CaIn4Bi2 (space group C2/m) was studied in r2SCAN, where its calculated band gap E_g equals 0.0 eV. Within HSE06, tetragonal Be2Cd2MgTe5 (space group I-4m2, tetragonal) (+1.12% shear, axes [001] and [110]) is found to have a calculated band gap E_g of 2.5 eV. rhombohedral AgPPb (space group R3m, rhombohedral) was studied in WC (remark: doubtful: the gap is so narrow that the bands may be inverted), where its hole conductivity effective mass (directional harmonic mean) equals 0.239 m0. CuAlTe2 (space group I-42d) (+3% biaxial strain in the (100) plane, other dimensions held) was studied in PBEsol (remark: without LO-TO splitting), where its maximum zone-center phonon frequency (no LO-TO splitting) equals 294 cm⁻¹. cubic AuIn2Ir (space group Fm-3m, cubic) was studied in r2SCAN, where its density of states within about 0.2 eV of the Fermi energy equals 0.391 states/eV per atom, its mean carrier speed at the Fermi energy equals 9.062 10⁵ m/s, its direction-averaged Drude plasma frequency equals 6.897 eV and its orientationally averaged ρλ figure of merit equals 9.604 10⁻¹⁶ Ω m². Within PBEsol, monoclinic barium calcium tungstate (space group C2/m, monoclinic) (ε_[001] = +2%, uniaxial) is found to have a softest optical mode frequency at q = 0 (negative if unstable) of 44.08 cm⁻¹, an average ε_∞ of 4.578 and a n_avg (long-wavelength limit, mean over directions) of 2.140. Within N12, orthorhombic Cu2NbNi (space group Pmmn, orthorhombic) is found to have a calculated band gap E_g of 0.0 eV. tetragonal Ca2HgNSb (space group P4/mmm, tetragonal) was studied in HSE06, where its softest optical mode frequency at q = 0 (negative if unstable) equals 33.55 cm⁻¹. monoclinic I6LuSb (space group C2, monoclinic) ((001) biaxial strain, ε = +1%) was studied in rVV10, where its V/N equals 42 A^3/atom. Within PBEsol, tetragonal As2Mg (space group I4122, tetragonal) is found to have a V/N of 24 A^3/atom. Cs2PbH4 (space group I4/mmm) was studied in PBEsol, where its V/N equals 23 A^3/atom. Within r2SCAN, tetragonal NiRh2Zn4 (space group I4/mmm, tetragonal) is found to have a V/N of 14 A^3/atom. Within r2SCAN, monoclinic Ba2BrIO (space group C2/m, monoclinic) is found to have an electron effective mass m* of 0.90 m0. cubic F6MnNbRb2 (space group Fm-3m, cubic) was studied in PBEsol, where its calculated band gap E_g equals 0.3 eV. Within PBEsol, KTlAg4Nb2S8 (space group Pm) is found to have a V/N of 27 A^3/atom. Within SCAN, trigonal Al2Cd2Se5 (space group P-3m1, trigonal) is found to have a calculated minimum direct band gap of 0.975 eV.